Simulation summary

At the HSE06 level, a complex of Lu incorporated on the Hf sublattice and W incorporated on the Hf sublattice (Lu_Hf–W_Hf) in monoclinic hafnium oxide (charge 0, spin 1/2, about C1 symmetry, nucleus: Hf with 7 O at 2.04 to 2.32 Å, 3.41 Å from the atom with the most spin) (remark: hardly checked against measurements for such a metal; the isotropic part lacks core polarization) shows a hafnium-177 hyperfine interaction tensor eigenvalue closest to zero of 5.95 MHz, a principal component of A(¹⁷⁷Hf) with the second-largest magnitude of 6.62 MHz and a ¹⁷⁷Hf A-tensor eigenvalue of largest magnitude of 8.58 MHz.